Simulation summary

Crystal & Symmetry & System & Theory & Remark & Quadrupolar coupling constant C$_Q$ of ¹¹⁵In [MHz] & net unpaired spin inside the atomic Voronoi polyhedron [electrons] \\
\hline
bixbyite In2O3 & Ia-3 & Sc on In's site, charge +1, spin 1/2, on the In site with 6 O at a mean 2.19 Å, about C1 symmetry, nucleus: In with 5 O at 2.08 to 2.19 Å, 2.52 Å from the atom with the most spin & r²SCAN on HSE06 geometries & - & -115 & -0.006 \\
monoclinic InGaZnO$_4$ & P2/m, monoclinic & V$_\text{Zn}$ center, Ga and Zn ordered in rows, charge +1, spin 1/2, about C1 symmetry, nucleus: In with 6 O at 2.09 to 2.37 Å, 2.37 Å from the atom with the most spin & PBEsol on HSE06 geometries & the state is in doubt & 187 & 0.009 \\